Calculated properties

ωB97M-V/SMD//B3LYP-D4 run on reaction GeH₂F-GeH₃ + H2O (Ge-Ge cleavage, aqueous, Ge cluster model), 3 additional explicit water molecules, pure water, associative mechanism (remark: this method missed its lab check) finished: Gibbs free energy of the reactant complex relative to the separated reactants at 25 °C = 22.2 kJ/mol, Gibbs energy change from the separated reactants to the first intermediate (adduct) at 25 °C = 88.5 kJ/mol, free energy of the Ge–Ge cleavage transition state TS2 at 25 °C relative to the reactants at infinite separation = 149.9 kJ/mol, relative free energy of the bond-cleaved second intermediate bearing a new group on its center (25 °C, sum of isolated reactants set to zero) = 139.2 kJ/mol, G_rel of the product complex (25 °C, reference: infinitely separated reactants) = 12.4 kJ/mol
LC-ωPBE-D3(BJ)/SMD//B3LYP-D4 run on aq. HO₂⁻ oxidation of Si(OH)₃-SiH₃ (Si-Si bond, Si cluster model), with 6 extra water molecules treated explicitly, 1 mol L⁻¹ etchant, oxidation via a multistep mechanism (remark: this method missed its lab check) finished: Gibbs free energy of the reactant complex relative to the separated reactants at 25 °C = -4.6 kJ/mol, relative Gibbs energy of TS1 (Si-O formation, 25 °C, separated reactants taken as zero) = 28.8 kJ/mol, G_rel of the intermediate (adduct, 25 °C, separated reactants as reference) = 11.3 kJ/mol, relative Gibbs energy of TS2 at 25 °C (forming Si-O, breaking Si-Si and O-O, transferring H, separated reactants = 0) = 57.6 kJ/mol, G_rel of the product complex (25 °C, reference: infinitely separated reactants) = -549.8 kJ/mol
ωB97M-V/SMD//B3LYP-D4 run on Si–N bond cleavage in Si(NH₂)F₂-NHSiH₃ (silicon nitride cluster model) via acid hydrolysis with aqueous H₃O⁺, extra explicit waters: 3, etchant: 1 M, mechanism: associative (remark: this method missed its lab check) finished: Gibbs free energy of the reactant complex relative to the separated reactants at 25 °C = 30.9 kJ/mol, relative Gibbs energy of TS1 (Si-O formation, 25 °C, separated reactants taken as zero) = 37.6 kJ/mol, Gibbs energy change from the separated reactants to the first intermediate (adduct) at 25 °C = -9.1 kJ/mol, G(INT2, adduct) − G(separated reactants) at 25 °C = -9.2 kJ/mol, free energy of the third transition state (2 hydrogen transfers) relative to the isolated reactants at 25 °C = -0.1 kJ/mol, relative Gibbs energy of intermediate 3 (adduct, 25 °C, separated reactants = 0) = -36.8 kJ/mol
ωB97M-V/SMD//B3LYP-D4 run on the aqueous cleavage of the Si-C bond of Si(OH)F2-CH3 (a cluster model of a low-k organosilicate) by HF2⁻, 3 further explicit waters, etchant at 1 mol/L, associative path (remark: this method missed its lab check) finished: Gibbs free energy of the reactant complex relative to the separated reactants at 25 °C = 21.6 kJ/mol, relative Gibbs energy of TS1 (Si-F formation, 25 °C, separated reactants taken as zero) = 29.7 kJ/mol, Gibbs energy change from the separated reactants to the first intermediate (adduct) at 25 °C = 15.2 kJ/mol, ΔG‡ of TS2 (Si–F bond making with H transfer, 25 °C) measured from the separated reactants = 71.0 kJ/mol, G(INT2, adduct) − G(separated reactants) at 25 °C = 67.2 kJ/mol, free energy of the third transition state (3 hydrogen transfers) relative to the isolated reactants at 25 °C = 74.6 kJ/mol
DLPNO-CCSD(T)/CBS//B3LYP-D4 plus ωB97M-V/SMD solvation run on the aqueous cleavage of the Si-N bond of Si(NH2)3-NHSiH3 (a cluster model of silicon nitride) by F⁻, 3 further explicit waters, etchant at 1 mol/L, associative path (remark: this method missed its lab check) finished: Gibbs free energy of the reactant complex relative to the separated reactants at 25 °C = 27.4 kJ/mol, relative Gibbs energy of TS1 (Si-F formation, 25 °C, separated reactants taken as zero) = 74.9 kJ/mol, Gibbs energy change from the separated reactants to the first intermediate (adduct) at 25 °C = 51.0 kJ/mol, Gibbs free energy change from the isolated reactants to the second transition state (hydrogen transfer) at 25 °C = 80.4 kJ/mol, G(INT2, adduct) − G(separated reactants) at 25 °C = 76.1 kJ/mol, ΔG‡ for Si-N bond cleavage via TS3 measured from the separated reactants at 25 °C = 92.0 kJ/mol
ωB97M-V/C-PCM//B3LYP-D4 run on P-O cleavage in PO(OH)₂-OPO(OH)₂ (cluster model of PSG, etchant: OH⁻, solvent: water), 3 additional explicit water molecules, 1 M etchant, dissociative pathway (remark: this method missed its lab check) finished: Gibbs free energy of the reactant complex relative to the separated reactants at 25 °C = -112.7 kJ/mol, ΔG(separated reactants → intermediate) for bond cleavage without replacement at 25 °C = -9.4 kJ/mol, G_rel of the product complex (25 °C, reference: infinitely separated reactants) = -148.0 kJ/mol
DLPNO-CCSD(T)/CBS//B3LYP-D4 plus ωB97M-V/SMD solvation run on breaking of the Si-O bond in a cluster model of SiO₂, Si(OH)₂F-OSi(OH)₃, on reaction with OH⁻ in the aqueous phase, extra explicit waters: 2, etchant: 1 M, mechanism: associative (remark: this method missed its lab check) finished: Gibbs free energy of the reactant complex relative to the separated reactants at 25 °C = -43.9 kJ/mol, ΔG‡(TS1) vs. separated reactants (Si–O formation + H transfer, 25 °C) = -5.1 kJ/mol, G_rel of the intermediate (adduct, 25 °C, separated reactants as reference) = -51.2 kJ/mol, ΔG of TS2 vs. separated reactants (Si–O cleavage, 25 °C) = -8.5 kJ/mol, G_rel of the product complex (25 °C, reference: infinitely separated reactants) = -30.6 kJ/mol
r2SCAN-D4/SMD//B3LYP-D4 run on water-induced Si–N bond scission in aqueous Si(NH₂)₃-N(CH₃)SiH₃ (a molecular model of SiCN), 3 additional explicit water molecules, pure water, associative mechanism (remark: this method missed its lab check) finished: Gibbs free energy of the reactant complex relative to the separated reactants at 25 °C = 1.7 kJ/mol, relative Gibbs energy of TS1 (Si-O formation, 25 °C, separated reactants taken as zero) = 71.0 kJ/mol, Gibbs energy change from the separated reactants to the first intermediate (adduct) at 25 °C = -7.8 kJ/mol, Gibbs free energy change from the isolated reactants to the second transition state (hydrogen transfer) at 25 °C = 6.7 kJ/mol, G(INT2, adduct) − G(separated reactants) at 25 °C = 5.6 kJ/mol, ΔG(TS3, H transfer) vs. separated reactants at 25 °C = 43.2 kJ/mol
PBE0-D3(BJ)/SMD//B3LYP-D4 run on aqueous-phase scission of the germanium–oxygen bond in Ge(OH)F₂-OGe(OH)₃ (a molecular model for GeO₂) by HCl, microsolvated by 3 additional H2O, c(preassociated etchant) = 1 mol/L, associative path (remark: this method missed its lab check) finished: Gibbs free energy of the reactant complex relative to the separated reactants at 25 °C = 1.5 kJ/mol, relative Gibbs energy of TS1 (Ge-Cl formation, 25 °C, separated reactants taken as zero) = 14.1 kJ/mol, Gibbs energy change from the separated reactants to the first intermediate (adduct) at 25 °C = -12.3 kJ/mol, ΔG‡ of TS2 (Ge–O bond making with H transfer, 25 °C) measured from the separated reactants = 19.2 kJ/mol, G(INT2, adduct) − G(separated reactants) at 25 °C = -0.9 kJ/mol, free energy of the third transition state (2 hydrogen transfers) relative to the isolated reactants at 25 °C = 13.2 kJ/mol
PBE0-D3(BJ)/SMD//B3LYP-D4 run on aqueous-phase scission of the silicon–oxygen bond in Si(OH)F₂-OSiH₃ (a molecular model for SiO₂) by HF, extra explicit waters: 3, etchant: 1 M, mechanism: associative (remark: this method missed its lab check) finished: Gibbs free energy of the reactant complex relative to the separated reactants at 25 °C = 15.2 kJ/mol, Gibbs free energy of the first transition state (Si-F bond formation and 2 H transfers) relative to the separated reactants at 25 °C = 38.0 kJ/mol, Gibbs energy change from the separated reactants to the first intermediate (adduct) at 25 °C = 11.2 kJ/mol, G(INT2, adduct) − G(separated reactants) at 25 °C = 32.2 kJ/mol, ΔG‡ for Si-O bond cleavage via TS3 measured from the separated reactants at 25 °C = 34.2 kJ/mol, G_rel of the product complex (25 °C, reference: infinitely separated reactants) = 22.2 kJ/mol
PBE0-D3(BJ)/SMD//B3LYP-D4 run on Si-Si oxidation by H₂O₂(aq) at SiHF-Si (edge of H-passivated Si10 cage, Si(100) cluster model), with 3 extra water molecules treated explicitly, 1 mol L⁻¹ etchant, oxidation via a multistep mechanism (remark: this method missed its lab check) finished: Gibbs free energy of the reactant complex relative to the separated reactants at 25 °C = 33.0 kJ/mol, G_rel of the intermediate (adduct, 25 °C, separated reactants as reference) = 46.2 kJ/mol, TS2 free energy at 25 °C referenced to infinitely separated reactants (Si-O bond making, Si-Si and O-O bond breaking, 2 H transfers) = 78.4 kJ/mol, G_rel of the product complex (25 °C, reference: infinitely separated reactants) = -451.4 kJ/mol
r2SCAN-D4/SMD//B3LYP-D4 run on the aqueous cleavage of the Si-O bond of Si(OSiH3)(OH)2-OSiH3 (a cluster model of SiO2) by HF, no further explicit waters, etchant at 1 mol/L, associative path (remark: this method missed its lab check) finished: Gibbs free energy of the reactant complex relative to the separated reactants at 25 °C = 6.2 kJ/mol, ΔG‡(TS1) vs. separated reactants (Si–F formation + H transfer, 25 °C) = 93.0 kJ/mol, G_rel of the intermediate (adduct, 25 °C, separated reactants as reference) = 5.6 kJ/mol, Gibbs free energy ΔG at 25 °C of the second transition state, in which the Si–O bond breaks and H is transferred, referenced to infinitely separated reactants = 85.6 kJ/mol, G_rel of the product complex (25 °C, reference: infinitely separated reactants) = -8.5 kJ/mol
r2SCAN-D4/SMD//B3LYP-D4 run on aqueous cleavage of the Ge-H bond of GeH(GeH3)2-H (a cluster model of germanium) by water (helped by ethylenediamine), extra explicit waters: 3, etchant: 1 M, mechanism: associative (remark: this method missed its lab check) finished: Gibbs free energy of the reactant complex relative to the separated reactants at 25 °C = 24.5 kJ/mol, relative Gibbs energy of TS1 (Ge-O formation, 25 °C, separated reactants taken as zero) = 126.2 kJ/mol, Gibbs energy change from the separated reactants to the first intermediate (adduct) at 25 °C = 121.1 kJ/mol, relative free energy of the bond-cleaved second intermediate bearing a new group on its center (25 °C, sum of isolated reactants set to zero) = 127.5 kJ/mol, G_rel of the product complex (25 °C, reference: infinitely separated reactants) = 23.0 kJ/mol
ωB97M-V/SMD//B3LYP-D4 run on V–O bond scission in VO(OH)₂-OVO(OH)₂, a molecular model of V₂O₅, via acidic hydrolysis with H₃O⁺ in water, hydrolysis reaction, 3 additional explicit waters, etchant concentration 1 mol/L (remark: this method missed its lab check; probably too high, as the hydronium must stay beside the bond; includes the metal's uptake of water; the metal may hold too few waters; forms with a further bridge, which can be much lower, were left out) finished: Gibbs free energy of the reactant complex relative to the separated reactants at 25 °C = 54.2 kJ/mol, ΔG(separated reactants → TS) at 25 °C for V–O rupture = 71.6 kJ/mol, G_rel of the product complex (25 °C, reference: infinitely separated reactants) = 58.3 kJ/mol
ωB97M-V/C-PCM//B3LYP-D4 run on the aqueous cleavage of the Si-O bond of Si(OSiH3)(OH)2-OSiH3 (a cluster model of SiO2) by HO2⁻ (keeping its O-O bond), 3 further explicit waters, etchant at 1 mol/L, associative path (remark: this method missed its lab check) finished: Gibbs free energy of the reactant complex relative to the separated reactants at 25 °C = -21.0 kJ/mol, relative Gibbs energy of TS1 (Si-O formation, 25 °C, separated reactants taken as zero) = 20.4 kJ/mol, G_rel of the intermediate (adduct, 25 °C, separated reactants as reference) = -7.3 kJ/mol, ΔG of TS2 vs. separated reactants (Si–O cleavage, 25 °C) = 39.1 kJ/mol, G_rel of the product complex (25 °C, reference: infinitely separated reactants) = -1.2 kJ/mol
ωB97M-V/SMD//B3LYP-D4 run on Si–N bond cleavage by aqueous OH⁻ in the silicon nitride cluster model Si(NH₂)₂(OH)-N(SiH₃)₂, extra explicit waters: 3, etchant: 1 M, mechanism: associative (remark: this method missed its lab check) finished: Gibbs free energy of the reactant complex relative to the separated reactants at 25 °C = -7.7 kJ/mol, relative Gibbs energy of TS1 (Si-O formation, 25 °C, separated reactants taken as zero) = 50.9 kJ/mol, G_rel of the intermediate (adduct, 25 °C, separated reactants as reference) = 23.6 kJ/mol, ΔG of TS2 vs. separated reactants (Si–N cleavage, 25 °C) = 49.2 kJ/mol, G_rel of the product complex (25 °C, reference: infinitely separated reactants) = -23.7 kJ/mol
ωB97M-V/C-PCM//B3LYP-D4 run on aqueous cleavage of the Si-Si bond of SiH2(OH)-SiH2CH3 (a cluster model of carbon-doped silicon) by HF, extra explicit waters: 3, etchant: 1 M, mechanism: associative (remark: this method missed its lab check) finished: Gibbs free energy of the reactant complex relative to the separated reactants at 25 °C = 23.0 kJ/mol, G_rel of the intermediate (adduct, 25 °C, separated reactants as reference) = 71.6 kJ/mol, ΔG(TS2) vs. separated reactants (Si-Si breaks, H transfer, 25 °C) = 112.0 kJ/mol, G_rel of the product complex (25 °C, reference: infinitely separated reactants) = -107.5 kJ/mol
r2SCAN-D4/SMD//B3LYP-D4 run on the aqueous cleavage of the Ge-Ge bond of GeH2(OH)-GeH3 (a cluster model of germanium) by HF2⁻, 3 further explicit waters, etchant at 1 mol/L, direct path with no adduct (remark: this method missed its lab check) finished: Gibbs free energy of the reactant complex relative to the separated reactants at 25 °C = 17.3 kJ/mol, ΔG(separated reactants → intermediate) at 25 °C, with the bond cleaved and a new substituent on the central atom = 110.9 kJ/mol, Gibbs free energy change from the isolated reactants to the second transition state (hydrogen transfer) at 25 °C = 106.0 kJ/mol, G_rel of the product complex (25 °C, reference: infinitely separated reactants) = 3.1 kJ/mol
LC-ωPBE-D3(BJ)/SMD//B3LYP-D4 run on F⁻-assisted Si–O hydrolysis step in the aqueous etching of SiO₂ (modeled by the Si(OSiH₃)F₂-OSiH₃ cluster), extra explicit waters: 3, etchant: 1 M, mechanism: associative (remark: this method missed its lab check) finished: Gibbs free energy of the reactant complex relative to the separated reactants at 25 °C = 22.6 kJ/mol, relative Gibbs energy of TS1 (Si-O formation, 25 °C, separated reactants taken as zero) = 47.6 kJ/mol, Gibbs energy change from the separated reactants to the first intermediate (adduct) at 25 °C = 6.7 kJ/mol, Gibbs free energy change from the isolated reactants to the second transition state (hydrogen transfer) at 25 °C = 23.0 kJ/mol, G(INT2, adduct) − G(separated reactants) at 25 °C = 12.1 kJ/mol, Gibbs free energy change from the isolated reactants to the third transition state (coupled Si-O cleavage and H transfer) at 25 °C = 45.5 kJ/mol
PBE0-D3(BJ)/SMD//B3LYP-D4 run on aqueous Si-Ge oxidation by CH3CO3H (SiGe cluster model: Si(GeH₃)₃-GeH₃), one-step oxidation, [etchant] = 1 M, 3 extra explicit H2O (remark: this method missed its lab check) finished: Gibbs free energy of the reactant complex relative to the separated reactants at 25 °C = 19.2 kJ/mol, Gibbs energy of the transition state relative to the separated reactants (Si-O forms, Ge-O forms, Si-Ge breaks, O-O breaks and H transfer, 25 °C) = 118.4 kJ/mol, G_rel of the product complex (25 °C, reference: infinitely separated reactants) = -359.6 kJ/mol
PBE0-D3(BJ)/SMD//B3LYP-D4 run on aqueous cleavage of the Si-O bond of Si(CH3)-O at a corner of the cage Si4O6, whose other corners bear H (a cluster model of a low-k organosilicate) by OH⁻, extra explicit waters: 3, etchant: 1 M, mechanism: associative (remark: this method missed its lab check) finished: Gibbs free energy of the reactant complex relative to the separated reactants at 25 °C = 37.0 kJ/mol, relative Gibbs energy of TS1 (Si-O formation, 25 °C, separated reactants taken as zero) = 55.3 kJ/mol, G_rel of the intermediate (adduct, 25 °C, separated reactants as reference) = 11.5 kJ/mol, ΔG of TS2 vs. separated reactants (Si–O cleavage, 25 °C) = 14.1 kJ/mol, G_rel of the product complex (25 °C, reference: infinitely separated reactants) = -82.6 kJ/mol
PBE0-D3(BJ)/SMD//B3LYP-D4 run on rupture of the Si–O linkage of Si(OSiH₃)₂F-OSiH₃ (a molecular model of SiO₂) in water on attack by HO₂⁻ (whose O–O linkage stays intact), extra explicit waters: 3, etchant: 1 M, mechanism: associative (remark: this method missed its lab check) finished: Gibbs free energy of the reactant complex relative to the separated reactants at 25 °C = 27.9 kJ/mol, relative Gibbs energy of TS1 (Si-O formation, 25 °C, separated reactants taken as zero) = 36.5 kJ/mol, G_rel of the intermediate (adduct, 25 °C, separated reactants as reference) = -8.5 kJ/mol, Gibbs free energy ΔG at 25 °C of the second transition state, in which the Si–O bond breaks and H is transferred, referenced to infinitely separated reactants = 50.0 kJ/mol, G_rel of the product complex (25 °C, reference: infinitely separated reactants) = -3.1 kJ/mol
LC-ωPBE-D3(BJ)/SMD//B3LYP-D4 run on aqueous cleavage of the Si-H bond of Si(BH3⁻)(SiH3)(OH)-H (a cluster model of silicon with boron) by F⁻, extra explicit waters: 3, etchant: 1 M, mechanism: associative (remark: this method missed its lab check; continuum solvation is poor at so high a charge) finished: Gibbs free energy of the reactant complex relative to the separated reactants at 25 °C = 28.7 kJ/mol, relative Gibbs energy of TS1 (Si-F formation, 25 °C, separated reactants taken as zero) = 115.9 kJ/mol, G_rel of the intermediate (adduct, 25 °C, separated reactants as reference) = 101.3 kJ/mol, ΔG‡ of TS2 measured from the separated reactants at 25 °C (Si–H scission and 2 H transfers) = 115.8 kJ/mol, G_rel of the product complex (25 °C, reference: infinitely separated reactants) = -19.1 kJ/mol
LC-ωPBE-D3(BJ)/SMD//B3LYP-D4 run on the aqueous cleavage of the Si-N bond of Si(NHSiH3)2F-NHSiH3 (a cluster model of silicon nitride) by HF with HCl, 3 further explicit waters, etchant at 1 mol/L, its parts already together, associative path (remark: this method missed its lab check) finished: Gibbs free energy of the reactant complex relative to the separated reactants at 25 °C = 19.9 kJ/mol, relative Gibbs energy of TS1 (Si-F formation, 25 °C, separated reactants taken as zero) = 29.8 kJ/mol, Gibbs energy change from the separated reactants to the first intermediate (adduct) at 25 °C = -12.9 kJ/mol, Gibbs free energy change from the isolated reactants to the second transition state (hydrogen transfer) at 25 °C = -11.3 kJ/mol, G(INT2, adduct) − G(separated reactants) at 25 °C = -24.4 kJ/mol, free-energy change at 25 °C on going from the isolated reactants to the third transition state (formation of the Si-O bond) = -10.2 kJ/mol
ωB97M-V/C-PCM//B3LYP-D4 run on Si-O bond cleavage in Si(OH)₃-OH by HF in aqueous solution, 1 further explicit water, etchant at 1 mol/L, associative path (remark: this method missed its lab check) finished: Gibbs free energy of the reactant complex relative to the separated reactants at 25 °C = 22.6 kJ/mol, Gibbs free energy of the first transition state (Si-F bond formation and 2 H transfers) relative to the separated reactants at 25 °C = 86.9 kJ/mol, G_rel of the intermediate (adduct, 25 °C, separated reactants as reference) = 22.7 kJ/mol, ΔG of TS2 vs. separated reactants (Si–O cleavage, 25 °C) = 22.3 kJ/mol, G_rel of the product complex (25 °C, reference: infinitely separated reactants) = -8.3 kJ/mol
ωB97M-V/SMD//B3LYP-D4 run on aqueous cleavage of the Si-O bond of Si(CH3)3-OSiH3 (a cluster model of a low-k organosilicate) by water (helped by F⁻), 3 additional explicit water molecules, 1 M etchant, direct pathway without adduct formation (remark: this method missed its lab check) finished: Gibbs free energy of the reactant complex relative to the separated reactants at 25 °C = 32.8 kJ/mol, Gibbs energy of the transition state relative to the separated reactants (Si-O forms, Si-O breaks and H transfer, 25 °C) = 114.2 kJ/mol, G_rel of the product complex (25 °C, reference: infinitely separated reactants) = 35.3 kJ/mol
ωB97M-V/C-PCM//B3LYP-D4 run on aqueous cleavage of the Si-O bond of Si(CH3)3-OSi(OH)3 (a cluster model of a silylated oxide or low-k film) by acid hydrolysis with H3O⁺, 3 additional explicit water molecules, 1 M etchant, direct pathway without adduct formation (remark: this method missed its lab check; probably too high, as the hydronium must stay beside the bond) finished: Gibbs free energy of the reactant complex relative to the separated reactants at 25 °C = 32.5 kJ/mol, Gibbs energy of the transition state relative to the separated reactants (Si-O forms, Si-O breaks and H transfer, 25 °C) = 93.0 kJ/mol, G_rel of the product complex (25 °C, reference: infinitely separated reactants) = 47.7 kJ/mol
ωB97M-V/SMD//B3LYP-D4 run on breaking of the In-O bond in a cluster model of In₂O₃, InF₂(H₂O)-OIn(OH)₂(H₂O), on reaction with HF₂⁻ in the aqueous phase, explicit solvation by 3 further H2O, 1 mol dm⁻³ etchant, mechanism in which the metal first coordinates the new ligand (remark: this method missed its lab check; includes the metal's uptake of water; the metal may hold too few waters; forms with a further bridge, which can be much lower, were left out) finished: Gibbs free energy of the reactant complex relative to the separated reactants at 25 °C = -60.3 kJ/mol, relative Gibbs energy of TS1 (In-F formation, 25 °C, separated reactants taken as zero) = -43.9 kJ/mol, Gibbs free energy of the first intermediate (bond intact, new non-water ligand on the metal) relative to the separated reactants at 25 °C = -98.0 kJ/mol, Gibbs free energy of TS2 (In–F bond formation) relative to the separated reactants at 25 °C = -56.3 kJ/mol, Gibbs free energy of the second intermediate (bond intact, new non-water ligand on the metal) relative to the separated reactants at 25 °C = -102.7 kJ/mol, ΔG‡ for In-O bond cleavage via TS3 measured from the separated reactants at 25 °C = -52.2 kJ/mol
ωB97M-V/C-PCM//B3LYP-D4 run on breaking of the Si-O bond in a cluster model of SiO₂, SiF₃-OSiH₃, on reaction with NH₂O⁻ in the aqueous phase, extra explicit waters: 3, etchant: 1 M, mechanism: associative (remark: this method missed its lab check) finished: Gibbs free energy of the reactant complex relative to the separated reactants at 25 °C = 51.1 kJ/mol, Gibbs energy change from the separated reactants to the first intermediate (adduct) at 25 °C = -41.8 kJ/mol, ΔG‡ of TS2 (Si–O bond making with H transfer, 25 °C) measured from the separated reactants = -25.9 kJ/mol, G(INT2, adduct) − G(separated reactants) at 25 °C = -94.1 kJ/mol, ΔG‡ for Si-N bond cleavage via TS3 measured from the separated reactants at 25 °C = -65.8 kJ/mol, relative Gibbs energy of intermediate 3 (adduct, 25 °C, separated reactants = 0) = -94.9 kJ/mol
ωB97M-V/SMD//B3LYP-D4 run on the aqueous cleavage of the Si-N bond of Si(OH)3-NHSiF3 (a cluster model of silicon nitride) by HF, 3 further explicit waters, etchant at 1 mol/L, associative path (remark: this method missed its lab check) finished: Gibbs free energy of the reactant complex relative to the separated reactants at 25 °C = 19.2 kJ/mol, Gibbs free energy of the first transition state (Si-F bond formation and 2 H transfers) relative to the separated reactants at 25 °C = 56.6 kJ/mol, Gibbs energy change from the separated reactants to the first intermediate (adduct) at 25 °C = 20.1 kJ/mol, Gibbs free energy change from the isolated reactants to the second transition state (hydrogen transfer) at 25 °C = 43.5 kJ/mol, G(INT2, adduct) − G(separated reactants) at 25 °C = 8.6 kJ/mol, G_rel of the product complex (25 °C, reference: infinitely separated reactants) = -31.0 kJ/mol
r2SCAN-D4/SMD//B3LYP-D4 run on Si–N scission reaction between F⁻ and a water-solvated silicon nitride cluster (Si(OH)₃-NHSiF₃), extra explicit waters: 3, etchant: 1 M, mechanism: associative (remark: this method missed its lab check) finished: Gibbs free energy of the reactant complex relative to the separated reactants at 25 °C = -1.9 kJ/mol, relative Gibbs energy of TS1 (Si-F formation, 25 °C, separated reactants taken as zero) = 65.9 kJ/mol, G_rel of the intermediate (adduct, 25 °C, separated reactants as reference) = 7.6 kJ/mol, ΔG of TS2 vs. separated reactants (Si–N cleavage, 25 °C) = 60.3 kJ/mol, G_rel of the product complex (25 °C, reference: infinitely separated reactants) = -8.0 kJ/mol
LC-ωPBE-D3(BJ)/SMD//B3LYP-D4 run on aqueous-phase silicon–nitrogen bond hydrolysis assisted by H₂SO₄ in silicon nitride modeled as the Si(NH₂)₃-NH₂ cluster, microsolvated by 3 additional H2O, c(preassociated etchant) = 1 mol/L, associative path (remark: this method missed its lab check) finished: Gibbs free energy of the reactant complex relative to the separated reactants at 25 °C = -50.7 kJ/mol, relative Gibbs energy of TS1 (Si-O formation, 25 °C, separated reactants taken as zero) = -41.3 kJ/mol, Gibbs energy change from the separated reactants to the first intermediate (adduct) at 25 °C = -79.2 kJ/mol, G(INT2, adduct) − G(separated reactants) at 25 °C = -107.9 kJ/mol, free energy of the third transition state (2 hydrogen transfers) relative to the isolated reactants at 25 °C = -102.9 kJ/mol, relative Gibbs energy of intermediate 3 (adduct, 25 °C, separated reactants = 0) = -131.1 kJ/mol